1. BiLaNa2Se4 (P2/m, #10): r2SCAN+rVV10 nearest-neighbour bond length d(Bi–Se) 2.95 angstrom, nearest-neighbour bond length d(La–Se) 3.00 angstrom, nearest-neighbour bond length d(Na–Se) 3.01 angstrom
2. RbYbP4O12 (P21/c): DFT-r2SCAN nearest-neighbour bond length d(P–O) 1.48 angstrom, nearest-neighbour bond length d(Yb–O) 2.26 angstrom, nearest-neighbour bond length d(Rb–O) 2.91 angstrom
3. Rh2Ni3Y (Cmmm, #65): DFT-r2SCAN nearest-neighbour Ni–Ni distance 2.39 angstrom, nearest-neighbour bond length d(Ni–Rh) 2.48 angstrom, nearest-neighbour bond length d(Y–Ni) 2.91 angstrom
4. La2CoN3 (Immm): DFT-r2SCAN nearest-neighbour bond length d(Co–N) 1.91 angstrom, nearest-neighbour bond length d(La–N) 2.51 angstrom
5. C8H3ClN4S4 (P21/c, #14): r2SCAN+rVV10 nearest-neighbour bond length d(C–H) 1.08 angstrom, nearest-neighbour N–N distance 1.32 angstrom, nearest-neighbour bond length d(C–N) 1.33 angstrom, nearest-neighbour C–C distance 1.34 angstrom, nearest-neighbour bond length d(C–S) 1.70 angstrom, nearest-neighbour bond length d(C–Cl) 1.71 angstrom
6. L21 AlVCo2: DFT-r2SCAN nearest-neighbour bond length d(Co–Al) 2.48 angstrom, nearest-neighbour bond length d(Co–V) 2.48 angstrom
7. Sc4AsTe3 (I4/mmm, #139): DFT-r2SCAN nearest-neighbour bond length d(Sc–As) 2.61 angstrom, nearest-neighbour bond length d(Sc–Te) 2.88 angstrom
8. Mg3La2Ge6 (Cmcm, #63): DFT-r2SCAN nearest-neighbour Ge–Ge distance 2.49 angstrom, nearest-neighbour bond length d(Mg–Ge) 2.73 angstrom, nearest-neighbour bond length d(La–Ge) 3.22 angstrom
9. SrCaAg2 (Pmma): DFT-r2SCAN nearest-neighbour Ag–Ag distance 2.84 angstrom, nearest-neighbour bond length d(Ca–Ag) 3.16 angstrom, nearest-neighbour bond length d(Sr–Ag) 3.30 angstrom
10. In4CuCa (Cmcm, #63): DFT-r2SCAN nearest-neighbour bond length d(Cu–In) 2.65 angstrom, nearest-neighbour In–In distance 3.00 angstrom, nearest-neighbour bond length d(Ca–In) 3.22 angstrom
11. Tl2CrZr2Se6 (C2/m): r2SCAN+rVV10 nearest-neighbour bond length d(Cr–Se) 2.59 angstrom, nearest-neighbour bond length d(Zr–Se) 2.67 angstrom, nearest-neighbour bond length d(Tl–Se) 3.22 angstrom
12. In4PtMg (Cmcm, #63): DFT-r2SCAN nearest-neighbour bond length d(Mg–Pt) 2.77 angstrom, nearest-neighbour bond length d(Pt–In) 2.80 angstrom, nearest-neighbour In–In distance 2.88 angstrom
13. NiS (P42/mnm): DFT-r2SCAN nearest-neighbour bond length d(Ni–S) 2.16 angstrom
14. PuHgBr6 (C2/m, #12): r2SCAN+rVV10 nearest-neighbour bond length d(Pu–Br) 2.71 angstrom, nearest-neighbour bond length d(Hg–Br) 2.75 angstrom
15. C14H19BF2O3 (P-1, #2): r2SCAN+rVV10 nearest-neighbour bond length d(C–H) 1.09 angstrom, nearest-neighbour bond length d(C–O) 1.29 angstrom, nearest-neighbour bond length d(B–F) 1.37 angstrom, nearest-neighbour C–C distance 1.38 angstrom
16. VNbSi (Pnma, #62): DFT-r2SCAN nearest-neighbour bond length d(V–Si) 2.44 angstrom, nearest-neighbour bond length d(Nb–Si) 2.60 angstrom